First-principles data

Crystal  Space group  System  Method  Result
ordered Hf$_{0.5}$Zr$_{0.5}$S$_2$  #10  (001)-plane biaxial strain: -2.4%  r²SCAN+D3(BJ)  calculated energy band gap 1.0 eV
intermetallic CrAu$_4$  #12  (001)-plane biaxial strain: +3%  PBEsol+SOC  net spin moment 0.0 μB/atom